First-principles data

Formula	Symmetry	System	Theory	Average nearest-neighbor distance [Å]	Slab thickness d between the centres of the outermost atoms [Å]	Shortest interatomic distance [Å]
Al2Ga3AsSb4(100) surface	Imm2, No. 44	4.3 Å thick	DFT (r2SCAN)	2.551	3.103	2.388